First-principles data

[PET-MAD, on structures that it relaxed and DFT didn't] tetragonal Ni7GaAs2(001) surface (space group #139) (remark: on the Ni side of (001), nearest to Ni): MLIP energy of adjacent coadsorbed H2 fragments (MLIP-relaxed structures) = -2.05 eV